| formula | space group | theory | smallest direct bandgap in single-shot GW (G₀W₀) with spin–orbit effects [eV] | theoretical direct QP gap minus fundamental QP gap (G_0W_0, SOC included) [eV] |
|---|---|---|---|---|
| NaBeP | P63/mmc | G₀W₀@r2SCAN | 3.12 | 0.47 |